## amorphous In-Ga-Zn oxide (In:Ga:Zn = 1:1:4), H atom (neighbours Zn at 1.64 Å (which has 2 O), Zn at 1.71 Å (4 O); nearest O at 2.57 and 2.82 Å) at an O vacancy holding one H (charge -1; as H on metal; the missing O was bonded to 4 Zn; nearest metals Zn at 1.1 Å, Zn at 1.6 Å, Zn at 2.2 Å, Zn at 3.2 Å and Zn at 3.3 Å)
LAK on r2SCAN geometries results
remark: such values missed their lab check, which had only other elements; a learned potential made the glass; metals trap two of the electrons, and in HSE06 such forms are almost never as stable as charge +1; includes a lasting rearrangement of the glass
C_Q(²H): 0.067 MHz
electric field gradient asymmetry parameter: 0.38

## S + Cl system (two neutral atoms in free space), lowest electronic state found, relative to the separated-atom limit
scalar-relativistic ωB97M-V results
remark: not checked against measurements
pair interaction energy at an interatomic distance of 1.6 Å: -0.149 eV
pair interaction energy at an interatomic distance of 1.8 Å: -2.621 eV

## CH3CNCH3 adsorbed on Ni/Si-terminated NiSi(111)
rev-vdW-DF2 results
Bader net charge Q_ads: -0.96 e
ΔWF on adsorption, 1.16 nm² per adsorbate: -0.97 eV
highest adsorbate normal-mode frequency (harmonic approximation): 3028 cm⁻¹

## the transition state of the gas-phase silylation MoO2Cl2 + Si2H6 → MoO2(SiH3)Cl + SiH3Cl, singlet path
ωB97X-D3(BJ) results
incipient Si–Cl bond distance: 2.42 Å
Mayer bond order of the forming Si-Cl bond: 0.59

## bare (0001) face of ruthenium, reaction RuO4 → RuO3* + O* at a full inhibitor layer of pyridine (bound by pyridine → pyridine*; 2.5 per nm²), in-plane cell area 1.57 nm²
r2SCAN+rVV10 results
remark: not checked against measurements; an unconfirmed saddle; other bonds change too
apparent barrier (transition state vs. separated reactants): -3.39 eV
ΔETS = ETS(with inhibitor) − ETS(without inhibitor), best site on each surface: 1.87 eV

## indium zinc oxide (amorphous, 2 In per 1 Zn), O atom (neighbours In at 2.08 Å (which has 6 O), In at 2.10 Å (5 O), In at 2.23 Å (3 O); 2.43 Å from the defect) at an O vacancy holding one H (charge -1; as H on metal; the missing O was bonded to 3 In; nearest metals In at 1.5 Å, In at 2.1 Å, In at 2.4 Å, Zn at 2.4 Å and In at 3.6 Å)
LAK on r2SCAN geometries results
remark: such values missed their lab check; a learned potential made the glass; it may ionize in a larger cell; metals trap two of the electrons, and in HSE06 such forms are almost never as stable as charge +1; includes a lasting rearrangement of the glass
¹⁷O quadrupolar coupling constant C_Q: 4.79 MHz
electric field gradient asymmetry parameter: 0.28

## TiH(NH2)/TiN(100) with mixed N/Ti termination
r2SCAN+rVV10//rev-vdW-DF2 results
remark: the same calculation in rev-vdW-DF2 missed its lab check
formation energy referenced to solid titanium and NH3 gas: -0.93 eV

## baddeleyite-type HfO2, C interstitial defect, total spin moment of 1 μB in the +1 charge state and 0 μB in the 0 charge state
DD-r2SCAN results
remark: such barriers missed their lab check, and real ones can be far lower
Eb,n (classical, CC diagram, q = +1 before capture): 0.12 eV
Marcus electron-capture barrier, q = +1: 0.10 eV

## surface-hydroxylated α-Al2O3(0001) with bridge-bonded OH at an areal density of 15.3 nm⁻², band of the O-H stretch of OH bonded to two Al (the lower in wavenumber of 2 such; one mode per cell) at the reacting site before the step O-H* + SiMe3Cl → O-SiMe3* + HCl, 1.4 nm² per periodic cell
PBEsol results
mean bond length ⟨r⟩ of the stretching bonds: 0.973 Å

## a 5-layer stack of WSe2 in AbA BaB AbA BaB AbA stacking, sites lettered from the bottom, anions in capitals
optB86b-vdW results
remark: not checked against measurements
interlayer gap d between layers 1 and 2 from the bottom, measured between facing atomic planes: 3.189 Å
interlayer gap d between layers 2 and 3 from the bottom, measured between facing atomic planes: 3.190 Å
interlayer gap d between layers 3 and 4 from the bottom, measured between facing atomic planes: 3.190 Å
interlayer gap d between layers 4 and 5 from the bottom, measured between facing atomic planes: 3.189 Å

## non-crystalline In2O3, In atom (bonded to 5 O at 2.05 to 2.40 Å), undefected host, quenched structure no. 2
r2SCAN with semicore states results
remark: such values missed their lab check, which had only other elements; a learned potential made the glass; the sign means little, as η is near 1
¹¹⁵In NQCC (C_Q): -230 MHz

## vapor-phase ligand metathesis of WOCl4 with SiH(CH3)3 giving WH(O)Cl3 and SiCl(CH3)3
transition-state theory with Eckart tunneling on PW6B95-D3(BJ)//ωB97X-D3(BJ) results
remark: not checked against measurements
log10 k_HPL at 100 °C (k in cm³/molecule/s): -21.5
log10 k_HPL at 200 °C (k in cm³/molecule/s): -20.1
log10 k_HPL at 300 °C (k in cm³/molecule/s): -19.2
log10 k_HPL at 400 °C (k in cm³/molecule/s): -18.5

## HfO2 (polar orthorhombic Pca2₁) doped with Gd on 6.25% of the cation sublattice and charge-balanced by vacancies on 1.56% of O sites, (111) film with εxx = εyy = -3% in the film plane, one quasirandom Hf30Gd2O63 supercell, monodomain, index 1 for the long axis, index 3 for the polarization direction relative to fluorite
r2SCAN+rVV10 results
remark: not checked against measurements
effective thin-film piezoelectric coefficient d33,f (substrate-clamped, along the surface normal): -4.36 pm/V

## substitutional chlorine impurity (Cl_O) in an amorphous oxide of Ga and Zn in the atomic ratio 2:1, charge +1, as a chloride ion, with Cl bonded to Ga at 2.25 Å, Ga at 2.46 Å
r2SCAN results
remark: a learned potential made the glass
highest harmonic vibrational frequency of the defect atoms (host fixed): 291 cm⁻¹
Bader charge on that Cl atom: -0.62 e

## polar orthorhombic (Pca21) Hf0.5Zr0.5O2 with Al on 6.25% of the cation sites, compensating vacancies on 1.56% of the O sites and uncompensated vacancies on 1.56% of the O sites, stress-free, one quasi-random Hf15Zr15Al2O62 cell, lowest unconstrained path found for polarization reversal in 32 formula units
HSE06 on r2SCAN+rVV10 geometries results
remark: not checked against measurements; the saddle is unconfirmed; a path that begins at a vacancy wasn't tried
polarization switching barrier: 70.1 meV per formula unit

## adsorbate-free Al (111) facet, Cl atom (bonded to Al of the surface; Cl-surface Al 2.09 Å) of the adsorbed product of the step MoO2Cl* → MoO2* + Cl* (earlier: MoO2Cl2 dissociates at its bond to Cl), surface coverage 0.91 nm⁻²
r2SCAN+rVV10 results
remark: the product may have lower forms
vertical offset Δz from the highest non-H atom of the pre-adsorption surface: 3.3 Å